First-principles data

Task: estimate the r²SCAN+rVV10//rev-vdW-DF2 result for the reaction MoOCl4* → MoCl4* + O* on Si-terminated tetragonal MoSi2(112) precovered with 6.5 Cl per nm² (1.24 nm² cell) (remark: the same calculation in rev-vdW-DF2 missed its lab check on clean surfaces' barriers; the surface itself rearranges; the layer rearranges into a higher form than its reference, and a lower one may exist; an adsorbed state may be short-lived; may include a further rebuilding of the surface; the barrier may be far too high, as the top wasn't joined to the reactant; no saddle, as the path falls straight to the products).
Answer: peak energy of the proposed reaction pathway with respect to the adsorbed reactant 0.30 eV

Task: estimate the optB88-vdW//rev-vdW-DF2 result for the reaction Al(N(CH3)2)(Cp)* → Al(Cp)* + N(CH3)2* on Al/Cu-terminated η2-CuAl(001) (axes b < c < a) (remark: the same calculation in rev-vdW-DF2 missed its lab check; no saddle was found on the path).
Answer: peak energy of the proposed reaction pathway with respect to the adsorbed reactant 0.82 eV

Q: What does RPBE//rev-vdW-DF2 give for the reaction Ru(C6H6)(chd)* → Ru(chd)* + C6H6* on Ru(10-15) (chd: 1,3-cyclohexadiene) (remark: an adsorbate's ring lies on the surface, and has nearly left its metal; no saddle, as the path falls straight to the products; the top lies below the separated reactants or products)?
A: The peak energy of the proposed reaction pathway with respect to the adsorbed reactant is -0.06 eV.

Task: estimate the rev-vdW-DF2 result for RhCl(PF3)2* dissociation into RhCl(PF3)* and PF3* on Rh(211) (remark: this method missed its lab check; a bond is so stretched that an adsorbate may be little more than its pieces; it probably has a faster way to split; no saddle, as the path falls straight to the products).
Answer: peak energy of the proposed reaction pathway with respect to the adsorbed reactant 0.21 eV

Q: What does RPBE//rev-vdW-DF2 give for the reaction Ni(CH2CHCH2)* → Ni(CH2CCH2)* + H* on Ni-terminated δ-Ni2Si(100) (axes b < a < c) precovered with 8.6 SiCl per nm² (1.05 nm² cell) (remark: the layer rearranges into a lower form than its reference; the layer has a lower arrangement that the search missed; counts from the reactant's rearranged layer; the top may be too high, as its layer is in a higher form than the reactant's; a lower path may have been missed; no saddle, and the path may rise further)?
A: The peak energy of the proposed reaction pathway with respect to the adsorbed reactant is 4.26 eV.

Task: estimate the RPBE//rev-vdW-DF2 result for the decomposition of Si3H8* to SiH3SiH2SiH2* + H* over silicon-terminated TaSi2(10-12) with preadsorbed iodine (6.5 atoms/nm²) (1.53 nm² cell) (remark: the surface itself rearranges; an adsorbed state may be short-lived; it may split as it lands; the search may have missed a lower arrangement of the layer; the barrier may be far too high, as the top wasn't joined to the reactant; no saddle, as the path falls straight to the products; further bonds break past the saddle; the reactant is unbound in this method, so this means little).
Answer: peak energy of the proposed reaction pathway with respect to the adsorbed reactant 3.00 eV

Q: What does optB88-vdW//rev-vdW-DF2 give for the reaction Al(MeCp)(CH3)2* → Al(MeCp)(CH3)* + CH3* on Al-terminated D023-ZrAl3(110) (remark: the same calculation in rev-vdW-DF2 missed its lab check; no saddle was found on the path)?
A: The peak energy of the proposed reaction pathway with respect to the adsorbed reactant is 0.00 eV and the E_max(proposed path) − E(gas-phase reactant) is -1.55 eV.

Task: estimate the r²SCAN+rVV10//rev-vdW-DF2 result for the reaction Hf(MeCp)2(NH3)* → Hf(MeCp)2* + NH3* on Hf/N-terminated HfN(100) (remark: the same calculation in rev-vdW-DF2 missed its lab check; no saddle, as the path falls straight to the products).
Answer: peak energy of the proposed reaction pathway with respect to the adsorbed reactant 0.15 eV

Task: estimate the optB88-vdW//rev-vdW-DF2 result for the reaction Ru(C6H6)(chd)* → Ru(C6H6)* + chd* on Al-terminated RuAl(100) precovered with 22.3 Ru per nm² (1.61 nm² cell, chd: 1,3-cyclohexadiene) (remark: the same calculation in rev-vdW-DF2 missed its lab check on clean surfaces' barriers; the surface itself rearranges; an adsorbate's ring lies on the surface, and has nearly left its metal; it may split as it lands; the search may have missed a lower arrangement of the layer; no saddle, and the path may rise further).
Answer: peak energy of the proposed reaction pathway with respect to the adsorbed reactant 1.66 eV

Q: What does optB88-vdW//rev-vdW-DF2 give for the fragmentation of surface-bound AlH(CH3)2 into surface-bound AlH(CH3) and CH3 on RhAl(110) with Al/Rh termination and a pre-existing Rh adlayer of 15.8 atoms nm⁻² (1.01 nm² cell) (remark: the same calculation in rev-vdW-DF2 missed its lab check on clean surfaces' barriers; a bond is so stretched that an adsorbate may be little more than its pieces; a pose with a barely broken bond is lower; an adsorbed state may be short-lived; it may split as it lands; the barrier may be far too high, as the top wasn't joined to the reactant; no saddle, as the path falls straight to the products)?
A: The peak energy of the proposed reaction pathway with respect to the adsorbed reactant is 0.29 eV.

Q: What does RPBE//rev-vdW-DF2 give for SiBrI* → SiBr* + I* on the Si-terminated C54-TiSi2(111) surface (remark: no saddle, as the path falls straight to the products)?
A: The peak energy of the proposed reaction pathway with respect to the adsorbed reactant is 0.33 eV.

Q: What does r²SCAN+rVV10//rev-vdW-DF2 give for the reaction Al(iPr-amd)(CH3)2* → Al(iPr-amd)(CH3)* + CH3* on Al/Cu-terminated θ-CuAl2(101) (iPr-amd: N,N'-diisopropylacetamidinate) (remark: the same calculation in rev-vdW-DF2 missed its lab check; an earlier saddle may be higher; no saddle was found on the path)?
A: The peak energy of the proposed reaction pathway with respect to the adsorbed reactant is 0.17 eV and the E_max(proposed path) − E(gas-phase reactant) is -0.98 eV.

Task: estimate the optB88-vdW//rev-vdW-DF2 result for the reaction Ni(CH3CH(CH2)CH3)(tmeda)Cl* → Ni(tmeda)Cl* + CH3CH(CH2)CH3* on Al-terminated NiAl(100) (tmeda: tetramethylethylenediamine) (remark: the same calculation in rev-vdW-DF2 missed its lab check; no saddle, as the path falls straight to the products; further bonds break past the saddle).
Answer: peak energy of the proposed reaction pathway with respect to the adsorbed reactant 0.22 eV